Computed values

- (110)-oriented BeNa₂O₂ surface (space group No. 72): r²SCAN surface energy per unit area 0.81 J/m2
- (110)-oriented Co₄YSi₂ surface (space group No. 136): r²SCAN surface energy per unit area 1.76 J/m2
- (001)-oriented MgBaSbBr surface (space group No. 129): r²SCAN surface energy per unit area 0.35 J/m2
- La2Tc3O9 (space group P-3c1), (01-11) surface: r²SCAN surface energy per unit area 1.36 J/m2